ZnSiN₂ in R3m, neutral Zn(N) (next to 3 Si and 1 Zn), cell size N_atoms = 28
functional: PBEsol
net spin magnetization integrated over the cell: 0.924 Bohr magnetons
max. atomic spin moment m_s: 0.063 Bohr magnetons

AlTaO₄ in I4₁md, Si(Al), 1 in every 6 substituted
functional: PBE
remark: doubtful
net spin magnetization integrated over the cell: 0.108 Bohr magnetons
max. atomic spin moment m_s: 0.050 Bohr magnetons

LaBi2FeO6 in R3, Cd substituting for Bi (6-fold site), 1 in 6
functional: PBEsol
net spin magnetization integrated over the cell: 12 Bohr magnetons
max. atomic spin moment m_s: 3.706 Bohr magnetons

Li₂BiSbO₆ in R3, neutral Sbᵢ, cell size N_atoms = 40
functional: PBEsol
net spin magnetization integrated over the cell: 1 Bohr magnetons
max. atomic spin moment m_s: 0.169 Bohr magnetons

SbSeI in Pnma, Te(I), 12.5% Te doping
functional: LDA
net spin magnetization integrated over the cell: 0.974 Bohr magnetons
max. atomic spin moment m_s: 0.579 Bohr magnetons

TiNbCo4 in F-43m, neutral Ti vacancy, 24-atom cell
functional: PBE
remark: doubtful
net spin magnetization integrated over the cell: 2.797 Bohr magnetons

LiMg₆MnO₈ in P4/mmm, Cl(O) (next to 6 Mg), 1 in every 16 substituted
functional: HSE06
net spin magnetization integrated over the cell: 9 Bohr magnetons
max. atomic spin moment m_s: 3.824 Bohr magnetons

Mg₃ICl₅ in P31m, neutral Mg(Cl) (site 1 of 2), cell size N_atoms = 27
functional: LDA
remark: doubtful
net spin magnetization integrated over the cell: 0.133 Bohr magnetons
max. atomic spin moment m_s: 0.035 Bohr magnetons